compound, case, theory, remark, ²⁹Si principal hyperfine coupling constant (smallest in magnitude) [MHz], ²⁹Si principal hyperfine coupling constant (intermediate in magnitude) [MHz], ²⁹Si A-tensor eigenvalue of greatest magnitude [MHz]
c-silicon, "Mn_i–Ga_Si, charge +1, spin 5/2, about C3v symmetry, nucleus: Si with 3 Si at 2.35 to 2.40 Å, 1 Ga at 2.49 Å and 1 Mn at 2.71 Å, 2.71 Å from the atom with the most spin, mean of 3 alike", HSE06, the isotropic part lacks core polarization, -3.59, -4.14, -8.62